Q: What does r²SCAN on HSE06 geometries give for the (Mg_Ga + Fe_Ga) complex in wurtzite gallium(III) nitride (charge -1, spin 5/2, about Cs symmetry, nucleus: Ga with 4 N at 1.91 to 1.96 Å, 3.21 Å from the atom with the most spin, mean of 2 alike) (remark: the isotropic part lacks core polarization; in a test radical the isotropic part was over 25% off the all-electron value)?
A: The isotropic hyperfine parameter a(⁶⁹Ga) is 7.77 MHz and the dipolar hyperfine coupling T(⁶⁹Ga) (A∥ = A_iso + 2T) is 0.91 MHz.

Q: What does r²SCAN on HSE06 geometries give for a Pd_Ga center in zinc-blende gallium(III) phosphide (charge 0, spin 3/2, about Td symmetry, nucleus: Ga with 4 P at 2.36 Å, 7.7 Å from the atom with the most spin, mean of 12 alike) (remark: the ground state is unsure; the isotropic part lacks core polarization; in a test radical the isotropic part was over 25% off the all-electron value)?
A: The isotropic hyperfine parameter a(⁶⁹Ga) is 3.96 MHz and the dipolar hyperfine coupling T(⁶⁹Ga) (A∥ = A_iso + 2T) is 0.55 MHz.

Task: estimate the PBEsol on HSE06 geometries result for the (Ti_Ga + Al_Ga) complex in beta-gallia (charge 0, spin 1/2, on the Ga site with 6 O at a mean 2.00 Å and the Ga site with 6 O at a mean 2.00 Å, about C1 symmetry, nucleus: Ga with 4 O at 1.83 to 1.87 Å, 3.29 Å from the atom with the most spin) (remark: rough, as it's sensitive to the k-mesh; the isotropic part lacks core polarization).
Answer: isotropic hyperfine parameter a(⁶⁹Ga) 22.4 MHz and dipolar hyperfine coupling T(⁶⁹Ga) (A∥ = A_iso + 2T) 1.21 MHz

Q: What does PBEsol on HSE06 geometries give for a Sn_As center in zinc-blende gallium(III) arsenide [F-43m] (charge 0, spin 1/2, about C1 symmetry, nucleus: Ga with 3 As at 2.45 to 2.46 Å and 1 Sn at 2.54 Å, 2.54 Å from the atom with the most spin) (remark: probably depends on the cell's size; sensitive to the k-mesh; rough, as it's sensitive to the k-mesh; the isotropic part lacks core polarization)?
A: The isotropic hyperfine parameter a(⁶⁹Ga) is -23.1 MHz and the dipolar hyperfine coupling T(⁶⁹Ga) (A∥ = A_iso + 2T) is -0.71 MHz.

Q: What does r²SCAN on HSE06 geometries give for the (Ga_Zr + Cl_O) complex in monoclinic zirconium oxide (charge +1, spin 1/2, on the O site with 3 Zr at a mean 2.09 Å, about C1 symmetry, nucleus: Ga with 4 O at 1.89 to 2.07 Å and 1 Cl at 2.34 Å, part of the defect, 2.57 Å from the atom with the most spin) (remark: this charge is never the stable one; the isotropic part lacks core polarization; in a test radical the isotropic part was over 25% off the all-electron value)?
A: The isotropic hyperfine parameter a(⁶⁹Ga) is -27.3 MHz and the dipolar hyperfine coupling T(⁶⁹Ga) (A∥ = A_iso + 2T) is 0.63 MHz.

Task: estimate the DD-PBE0 on HSE06 geometries result for the (V_O + Ga_Hf) complex in HZO [Pc] (polar orthorhombic phase, Hf and Zr in alternate (001) planes, charge 0, spin 1/2, on the O site with 2 Hf and 1 Zr at a mean 2.11 Å, about C1 symmetry, nucleus: Ga with 5 O at 1.99 to 2.27 Å, part of the defect and with the most spin) (remark: this charge is never the stable one; the isotropic part lacks core polarization).
Answer: isotropic hyperfine parameter a(⁶⁹Ga) 3317 MHz and dipolar hyperfine coupling T(⁶⁹Ga) (A∥ = A_iso + 2T) 47.1 MHz